According to RPBE on rescaled rev-vdW-DF2 geometries, one zirconium atom replacing a host atom in the outermost atomic plane of the stepped (10-15) face of ruthenium (remark: the same calculation in rev-vdW-DF2 missed its lab check on pure metals) has a Zr-for-Ru substitution energy vs. solid zirconium and ruthenium of -1.70 eV and an E_seg (vs. equivalent site 3.9 Å deep, negative when this site is preferred) of -1.10 eV.
At the r2SCAN with half a core hole level, an O atom (neighbours Ga at 1.87 Å (which has 5 O), Zn at 1.90 Å (3 O), Ga at 1.92 Å (6 O)) in a-GaZnO (Ga:Zn = 5:1) (pristine, quenched model 4, 1 eV broadening, energies calibrated against the measured ZnO peak) (remark: not checked against measurements; a learned potential made the glass) shows an oxygen K-edge photoabsorption cross section at peak 1 of 3 of 1.07 Mb, an O K-edge absorption cross section at the 2nd of 3 peaks of 0.97 Mb and a photoabsorption cross-section σ at the 3rd of 3 O K-edge peaks of 0.45 Mb.
According to r2SCAN with semicore states, an O atom (bonded to 1 In, 1 Ga and 2 Zn at 1.95 to 2.09 Å) in amorphous mixed oxide of indium, gallium and zinc in the atomic proportions 1:1:2 (defect-free quenched configuration #8) (remark: such values missed their lab check; a learned potential made the glass) has an electric quadrupole coupling constant C_Q of the O-17 nucleus of 2.34 MHz.
At the LAK on r2SCAN geometries level, an O atom (bonded to 2 In and 1 Zn; 2.77 Å from the defect) at an O vacancy with one H 2.4 Å away (charge -1; as H on metal; the missing O was bonded to 1 Ga and 2 Zn; the metals nearest to the vacant site are Zn at 1.5 Å, Ga at 1.6 Å, Zn at 1.6 Å, Zn at 3.5 Å and Ga at 3.6 Å) in amorphous InGaZnO4 of low density (5.24 g/cm³) (remark: such values missed their lab check; a learned potential made the glass; metals trap two of the electrons, and in HSE06 such forms are almost never as stable as charge +1) shows an electric quadrupole coupling constant C_Q of the O-17 nucleus of 4.03 MHz.
According to r2SCAN+rVV10//rev-vdW-DF2, the reaction Al(MeCp)I2* → AlI2* + (MeCp)* on Al-terminated D023-ZrAl3(110) (remark: this method puts whole depositions too far uphill) has a ΔrE for separately adsorbed species of -0.12 eV.
At the HSE06 on r2SCAN geometries level, an O atom (bonded to 1 In and 3 Zn; 3.16 Å from the defect) at an O vacancy holding one H (charge -1; as H on metal; the missing O was bonded to 4 Zn; nearest metals Zn at 1.6 Å, Zn at 1.6 Å, Zn at 1.8 Å, Zn at 2.1 Å and Zn at 3.3 Å) in amorphous In-Zn oxide (In:Zn = 1:2) (remark: such values missed their lab check; a learned potential made the glass; it may ionize in a larger cell; metals trap two of the electrons, and in HSE06 such forms are almost never as stable as charge +1) shows an electric quadrupole coupling constant C_Q of the O-17 nucleus of -1.59 MHz.
At the r²SCAN level, an O atom (bonded to 4 In; to 3 In without the defect; 3.99 Å from the defect) at interstitial H (charge -1; as a hydroxyl; nearest metals In at 2.5 Å, In at 2.6 Å, In at 2.8 Å, In at 3.0 Å and In at 3.3 Å) in amorphous In-Ga oxide (In:Ga = 3:1) (remark: not checked against measurements; a learned potential made the glass; it may ionize in a larger cell; metals trap two of the electrons, and in HSE06 such forms are almost never as stable as charge +1; without the cell's charged background, about 0.2 eV higher per unit of positive charge; with the core hole its sign may differ) shows an initial-state ΔBE(O 1s) vs. the O mean in the defect-free film of -0.28 eV and an initial-state oxygen 1s core-electron binding energy minus that of the same atom without the defect of -0.12 eV.
At the r2SCAN molecular dynamics level, one impact of a neutral 50 eV Kr atom on bare monoclinic HfO2(-111) (incident along the normal, on a line that passes 0.80 Å from O 1.2 Å below the top and 1.59 Å from Hf 1.2 Å below the top, slab at 0 K) (remark: not checked against measurements; one trajectory, not a mean) shows a post-relaxation number of broken bonds between the remaining slab atoms of 9 and a count of newly formed bonds among the remaining slab atoms after relaxation of 10.
According to PBEsol on HSE06 geometries, Ta on Al's site in α-Al2O3 (R-3c) (charge -3, spin 1/2, about C1 symmetry, nucleus: Al with 4 O at 1.80 to 2.12 Å, 2.67 Å from the atom with the most spin) (remark: this charge is never the stable one; the isotropic part lacks core polarization) has an isotropic hyperfine parameter a for ²⁷Al of 35.5 MHz and an axial part b of the aluminum-27 hyperfine interaction (A∥ = A_iso + 2b) of 6.66 MHz.
According to RPBE + transition-state theory with a kT/h prefactor, an O vacancy in the interface region of GeO2 on Ge(001), model 2 (1.5 Å into the Ge from interface 1, total charge 0, reaction: Ge-Ge + H2O → Ge-OH + H-Ge) (remark: one path at one site in one model; not checked against measurements) has a log₁₀ of the forward reaction rate (s⁻¹) including zero-point energy at 125 °C of -12.6 and a log₁₀ of the forward reaction rate (s⁻¹) including zero-point energy at 400 °C of -1.9.
At the r2SCAN+rVV10 level, a bilayer of MoSSe (Se-Mo-S from the bottom) on MoSSe (S-Mo-Se from the bottom) midway between AbA BcB and AbA CaC stacking (biaxially strained by +2%, stacking written from the bottom layer up, anion sites capitalized) (remark: not checked against measurements) shows an energy relative to AbA BcB stacking of 14.63 meV per unit cell and a vertical distance between the nearest atomic planes of adjacent layers of 3.385 Å.
According to r2SCAN molecular dynamics, the recoil ejection of N from the surface of (100)-oriented TiN with 8.4 × 10¹⁴ oxygen atoms/cm² added to its bare surface (N atom 2.26 Å below the topmost atom, with 3 N-Ti bonds to the surface, 10.14 eV recoil along the outward surface normal, 0.71 nm² cell, 0 K, single trajectory) has an outward normal displacement of N at t = 93.38 fs of 3.52 Å, an outward normal displacement of N at t = 118.64 fs of 4.03 Å, an outward normal displacement of N at t = 138.29 fs of 4.54 Å and an outward normal displacement of N at t = 157.94 fs of 5.08 Å.
According to ωB97M-V/C-PCM//B3LYP-D4, HF2⁻-induced splitting of Zr(OH)3-OZr(OH)3 (ZrO2 model cluster) at its Zr–O bond under aqueous conditions (no explicit water beyond the model, etchant concentration 1 mol·L⁻¹, initial binding of the new group at the metal) (remark: this method missed its lab check; the metal has fewer neighbors than in many solids, so may react far more easily than its film; the metal may hold too few waters; with so few waters the barrier may be far off; ωB97M-V's barriers on metals are below measured ones; forms with a further bridge, which can be much lower, were left out) has a Gibbs free energy barrier at 25 °C (largest rise from the reactants or any preceding minimum) of 76.2 kJ mol⁻¹ and a common logarithm of the transition-state theory (TST) rate per bond per second in 1 molar etchant at 25 °C of -0.6.
According to PBE0-D3(BJ) on r2SCAN+rVV10 geometries, one Ne atom in a-HfAl2O5 (lowest-energy site in one cell, centered 2.37 Å from the nearest atom of the pristine glass, shortest contact Ne–O 2.45 Å) (remark: not checked against measurements; a learned potential made the glass) has a dissolution energy (referenced to the free gas, negative if favorable) of 0.65 eV.
According to harmonic transition-state theory on optB88-vdW//rev-vdW-DF2, the reaction AlH3(N(CH3)3)* → AlH3* + N(CH3)3* on Al/Sc-terminated Al3Sc(111) precovered with 6.9 Cl per nm² (surface cell area 1.16 nm²) (remark: the same calculation in rev-vdW-DF2 missed its lab check on clean surfaces' barriers; only an estimate, as no saddle converged; may be too fast, as any rise to the separated fragments isn't counted) has a log10 of the reactive sticking coefficient at 300 °C, neglecting site blocking by the layer of -0.1.
At the r2SCAN+rVV10 level, one HF molecule in amorphous SiO2 of ordinary density, built by bond switching (at one cell's bottleneck, in a ring of 7 Si and 7 O atoms, centred 2.41 Å from the nearest atom of the undisturbed glass, closest contact H to O 1.66 Å) (remark: not checked against measurements; the glass is a bond-switching model) shows a gas permeation barrier, taken as the maximum insertion energy along the easiest path through the glass with respect to the free gas of -0.20 eV, an activation energy for diffusion, from the most stable site to the top of the easiest path through the glass of 0.34 eV and a ZPE correction to the activation energy of permeation of 0.08 eV.
According to DD-PBE0 on HSE06 geometries, the point defect Ag_C in C (Fd-3m, cubic) (charge -2, spin 1/2, about Cs symmetry, nucleus: Ag with 12 C at 1.90 to 2.59 Å, part of the defect, 1.91 Å from the atom with the most spin) has a spin-up minus spin-down electron count in the atom's Voronoi cell of 0.225 electrons.
At the transition-state theory on r2SCAN+rVV10 level, the etch step (*N)3Si(NH2) + HF(g) + H2O(g) → (*N)2SiF(NH2) + *NH + H2O(g) (HF breaking the Si-N back bond, with H2O as the proton's relay) on amorphous Si3N4 with NH2 and NH surface densities of 4.3 and 4.3 nm⁻² (at the silicon atom originally bound to nitrogen at 1.72, 1.75, 1.77 and 1.77 Å, with the 1.77 Å bond being cleaved, 1.16 nm² slab model) (remark: this method missed its lab check on barriers; a higher saddle may lie on the way; a lower path may exist; a proton is already shared or passed in the adsorbed state; its edge-sharing tetrahedra may be unusually reactive; one patch of a glass that a learned potential made; one site of one small amorphous model; the surface is metastable, as it has a lower form) shows a log base 10 of the per-second reaction rate constant of the adsorbed species at 25 °C of -20.1, a log base 10 of the per-second reaction rate constant of the adsorbed species at 250 °C of -5.8 and a log base 10 of the per-second reaction rate constant of the adsorbed species at 600 °C of 1.8.
According to r²SCAN, a free-standing 1.73 nm thick (100) film of NbAs (I41md) (10 atomic layers, 300 K, current along [001]) (remark: not checked against measurements; magnetic here, unlike the bulk, perhaps spuriously; functionals differ widely on its moments) has a width-normalised Sharvin conductance GSh/W of 2.20 G₀/nm, a ballistic conductance per unit cross-sectional area of 0.0984 ×10¹⁵ S/m², a Sharvin conductance per unit area relative to the bulk value of 4.74, a conductivity relative to bulk at the same constant relaxation time of 3.41 and a percentage of ballistic conductance carried by majority-spin electrons of 67 %.
According to PBEsol ΔSCF on r2SCAN+rVV10 geometries, an O atom (in C4H10O3P; bonded to P, and to 2 Mo of the surface) of reacted BuPO3H2 (split into C4H10O3P (on Mo) and H (on O)) on Mo(110), with half a layer of O in threefold hollows (2×1) (coverage 0.55 per nm²) (remark: its lab check passed, but had no case like this; other products may be lower) has an O 1s core-level binding energy (CLBE, Fermi-level reference, aligned to one measured peak) of 531.88 eV.
At the LDA on PBEsol geometries level, C atoms dispersed at random in the lattice interstices of Al1 Ni1 (Pm-3m, cubic) (2.8 defects/100 lattice sites, MLIP-chosen starting site) (remark: the interstitials may not be on their most stable site; many interstitials left their starting site) shows an energy change per interstitial when started instead from the DFT-search site of 0.00 eV.
According to PBEsol on r2SCAN geometries, palladium impurity atoms dissolved in Nb1 Si2 (P6222, hexagonal) (rich limits from the elemental reference phases or the onset of spontaneous vacancy formation, neglecting secondary compound phases) (remark: the same calculation in r2SCAN missed its lab check) has an equilibrium Ea for Si-vacancy-assisted diffusion from the ground-state site, Nb-rich of 2.43 eV and an equilibrium Ea for Si-vacancy-assisted diffusion from the ground-state site, Si-rich of 4.79 eV.
According to HSE06-D3(BJ)//r2SCAN+rVV10, the etch step (*Ge)Ge(OH)3 + H2O(g) + NH3(g) → *GeH + Ge(OH)4(g) + NH3(g) (H2O breaking the last Ge-Ge back bond, with NH3 as the proton's relay; once the site has reacted with 2 H2O) on Ge(100)(2×1) with two H atoms per dimer (one on each Ge) (1.28 nm² surface cell) (remark: r2SCAN+rVV10 missed its lab check on barriers; may include the relief of strain in an etched pit) has an energy barrier for the back reaction from the adsorbed product complex of 0.33 eV.
At the PBEsol on HSE06 geometries level, La on Zr's site next to N on O's site in ZrSiO4 (I41/amd) (charge 0, spin 1, about Cs symmetry, nucleus: La with 7 O at 2.30 to 2.47 Å and 1 N at 2.67 Å, part of the defect, 2.67 Å from the atom with the most spin) (remark: the ground state is unsure; the isotropic part lacks core polarization) shows a ¹³⁹La isotropic hyperfine coupling constant of 2.28 MHz and an anisotropic HF constant b of ¹³⁹La (defined by A∥ = a + 2b) of 20.5 MHz.
At the LAK ΔSCF on r2SCAN geometries level, an O atom (neighbours Zn at 1.90 Å (which has 4 O), Zn at 2.06 Å (4 O), In at 2.15 Å (3 O), In at 2.42 Å (6 O); 2.44 Å from the defect) at an O vacancy with one H 3.5 Å away (charge -1; as H on metal; the missing O was bonded to 1 In and 3 Zn; the metals nearest to the vacant site are In at 1.6 Å, Zn at 1.9 Å, Zn at 2.6 Å, Zn at 2.6 Å and Zn at 3.0 Å) in a-InZnO (In:Zn = 1:5) (remark: not checked against measurements; a learned potential made the glass; metals trap two of the electrons, and in HSE06 such forms are almost never as stable as charge +1; includes a lasting rearrangement of the glass; without the cell's charged background, about 0.2 eV higher per unit of positive charge) shows a ΔBE(O 1s) relative to the O mean in the defect-free film of -0.74 eV.
According to transition-state theory with Eckart tunneling on PW6B95-D3(BJ)//ωB97X-D3(BJ), the gas-phase conversion of W(CH3)6 to W(SiH3)(CH3)5 via silylation by SiH4 with release of CH4 (remark: not checked against measurements) has a log₁₀ of the rate coefficient in cm³ molecule⁻¹ s⁻¹ at 100 °C in the high-pressure limit of -21.8, a log₁₀ of the rate coefficient in cm³ molecule⁻¹ s⁻¹ at 200 °C in the high-pressure limit of -20.3, a log₁₀ of the rate coefficient in cm³ molecule⁻¹ s⁻¹ at 300 °C in the high-pressure limit of -19.2 and a log₁₀ of the rate coefficient in cm³ molecule⁻¹ s⁻¹ at 400 °C in the high-pressure limit of -18.4.
At the TASK on r2SCAN+rVV10 geometries level, 2H-WS2 (P63/mmc) substitutionally doped with fluorine to 3.7×10²⁰ cm⁻³ (1% of the sulfur sites) (bulk layered, fixed cell of the undoped crystal (r2SCAN+rVV10), periodic neutral dopants, mirror-only m site, SOC excluded) (remark: not checked against measurements; another form is close in energy, and other methods may prefer it) shows a ΔE_VBM (doped minus undoped, host cores aligned) of -0.005 eV, a band-unfolding weight of the VBM state of 99 %, a projection of the VBM state onto F of 0.1 %, an energy of the minority-spin valence band edge relative to the majority-spin edge of 0.011 eV, a ΔE_CBM (doped minus undoped, host cores aligned) of -0.021 eV and a band-unfolding weight of the CBM state of 63 %.
According to r2SCAN-D4//ωB97X-D3(BJ), the gas-phase ligand exchange CoCl2 + SiH(CH3)3 → CoHCl + SiCl(CH3)3 (remark: not checked against measurements; the saddle lies below the separated products) has a Δ‡H at 298 K (quartet path, vs. separated reactants) of 33.1 kJ mol⁻¹.
At the r²SCAN level, the fcc Cu Σ27(115)[1-10] symmetric tilt grain boundary with a solute Si atom (solute swapped for a Cu atom 3.1 Å from the plane of the boundary, one per 1.00 nm² of boundary area) (remark: this method missed its lab check) shows a segregation energy from substitutional solution in bulk copper (negative when the solute is bound) of -0.07 eV.
At the ωB97M-V/SMD//B3LYP-D4 level, the aqueous oxidation of the Si-Si bond of SiH(OSiH3)2-SiH3 (a cluster model of silicon's native oxide) by H2O2 with HCl (3 further explicit waters, etchant at 1 mol/L, its parts already together, an alternative to the lowest path found, multistep oxidation) (remark: this method missed its lab check) shows a Gibbs free energy barrier at 25 °C (largest rise from the reactants or any preceding minimum) of 121.5 kJ mol⁻¹.
At the r2SCAN+rVV10 level, the reaction Ta-O + HCl → Ta-Cl + H-O of one molecule with one Ta-O bond in a-Ta2O5 (state: product, site: one 2.01 Å bond selected for low TS energy, attacked Ta neighbours: 5 O, leaving O neighbours: 3 Ta, angles to the bond at O: 100°, 141°) (remark: a learned potential made the glass; the attacked bond doesn't fully break) shows a QTAIM charge of the attacked Ta center of 2.90 e, a Bader charge on the leaving O atom of -1.34 e, a Bader charge of the chlorine from the molecule of -0.60 e and a transferred-H Bader charge of 0.65 e.
At the rev-vdW-DF2//r2SCAN+rVV10 level, the reaction C2H5* + H* → C2H6(g) (recombinative desorption) at two top atoms that face each other across a trough (Al-C2H5 and Sb-H) on otherwise clean AlSb(110) surface (1.61 nm² surface cell) (remark: r2SCAN+rVV10 missed its lab check on barriers) shows an activation energy Ea of 0.89 eV and a reverse barrier height with respect to the products in their adsorbed state of 1.68 eV.